DFT results

zinc-blende GaAs (F-43m), (110) surface, 22.0 Å film; HSE06@PBE; calculated band gap 1.47 eV; vs expt.: bulk GaAs (zincblende, F-43m): band gap 1.42 eV (298 K)
HfSSe, neutral Hf vacancy (V_Hf) (next to 4 S and 2 Se) in a sheet, 27-atom cell; DFT-PBE (remark: doubtful); electron affinity 4.87 eV
Nb3Ga2AlN8 (Pm); DFT (LDA); volume 13.9 Å³/atom
2H-WTe2 (P63/mmc), sheet, 3 layers; r2SCAN+rVV10; calculated band gap 1.02 eV; vs expt.: WTe2 (1T', 6-layer polytype): band gap 0.06 eV (quantum spin Hall monolayer on bilayer graphene/6H-SiC, ARPES)
NaGaSe2 (I4/mcm); DFT-PBE; calculated smallest direct gap 1.677 eV
IrMnGe2 (P6/mmm); DFT-PBEsol; net moment 0.43 μB/atom
Ti3WC4 (R-3m), neutral C vacancy (V_C) (next to 3 Ti and 3 W), 32-atom cell, from the pure elements; r2SCAN+D3(BJ)-ATM; defect formation energy 0.36 eV
PtSrSb (P-6m2), under +0.75% of biaxial strain in the (0001) plane (on the ordered crystal's own axes); DFT-PBEsol; density of states within about 0.4 eV of the Fermi level 0.477 states/eV per atom